Simulation summary

## Mg4ZrAg [P4/mmm]
MACE-MPA-0 (machine-learned potential) results
bulk modulus: 52 GPa

## V$_4$Au [#87]
PBEsol results
bulk modulus: 201 GPa

## Cd$_7$S$_4$Te$_3$ [#160]
PET-OMat-S (machine-learned potential) results
bulk modulus: 42 GPa

## Zr$_3$Co$_2$In$_3$ [#189]
PBEsol results
bulk modulus: 128 GPa

## In$_3$Al$_3$P$_5$N [#156]
PET-MAD-S 1.6 (machine-learned potential) results
bulk modulus: 80 GPa

## Ti$_4$Se$_5$ [#87]
PBEsol results
bulk modulus: 94 GPa

## ordered Mg$_{0.5}$Cd$_{2.5}$Ir$_2$Ag [#139]
PBEsol results
bulk modulus: 144 GPa

## BaCuZnAl [#160]
PBEsol results
bulk modulus: 50 GPa

## LaAuPb [#186]
PET-OMAD-S (machine-learned potential) results
bulk modulus: 61 GPa

## AgCu2Al [P4/mmm]
PBEsol results
bulk modulus: 137 GPa

## EuCa$_2$Zn$_2$ [#65]
PBEsol results
bulk modulus: 27 GPa

## CsLi2P [Pmmn]
PET-OMat-S (machine-learned potential) results
bulk modulus: 19 GPa

## ordered Cd$_{0.5}$Hg$_{0.25}$Zn$_{0.25}$Se [#82]
PBEsol results
bulk modulus: 55 GPa

## PdAuNiSn$_2$ [#156]
PBEsol results
bulk modulus: 124 GPa

## PdAgC$_2$ [#166]
PBEsol results
bulk modulus: 168 GPa

## Ba3CaIr2Ag2N2 [Fmmm]
PBEsol results
bulk modulus: 71 GPa

## Y$_3$PdIn$_2$Al$_3$ [#189]
PBEsol results
bulk modulus: 86 GPa

## Hf$_4$LiCu [#65]
PBEsol results
bulk modulus: 102 GPa

## InAl2P2As [P3m1]
GFN1-xTB (tight binding) results
bulk modulus: 66 GPa

## Bi2 Mg1 Sn1 [I-42d]
PET-OMat-S (machine-learned potential) results
bulk modulus: 30 GPa

## Cu2MgIn2Se5 [Cm]
MACE-MPA-0+D3(BJ) (machine-learned potential) results
bulk modulus: 57 GPa

## Mg$_4$GeSe$_5$ [#87]
PET-OMAD-S (machine-learned potential) results
bulk modulus: 62 GPa

## CoAg2Cu [P4/mmm]
SevenNet-0 (machine-learned potential) results
bulk modulus: 99 GPa

## Sr$_2$PdGa$_3$ [#187]
PBEsol results
bulk modulus: 50 GPa

## CsAgAu$_2$Se$_2$ [#12]
PET-OMat-S (machine-learned potential) results
bulk modulus: 9 GPa

## Cs$_2$ZnCl$_2$Br$_2$ [#139]
LDA results
bulk modulus: 25 GPa

## Hf$_4$Ga$_2$CN [#164]
PET-MAD-S 1.6 (machine-learned potential) results
bulk modulus: 148 GPa

## In2Ga2AlP5 [R3m]
GFN1-xTB (tight binding) results
bulk modulus: 70 GPa

## Ti$_2$VMoN$_2$ [#44]
MACE-MPA-0 (machine-learned potential) results
bulk modulus: 200 GPa

## Ta$_3$Rh$_5$ [#65]
MACE-MPA-0 (machine-learned potential) results
bulk modulus: 241 GPa

## AuBiOTe [#67]
MACE-MPA-0 (machine-learned potential) results
bulk modulus: 68 GPa

## Ti$_2$CuAl$_3$ [#6]
PBEsol results
remark: doubtful: it relaxed to a cell whose proportions differ from the given one's by over 8%
bulk modulus: 117 GPa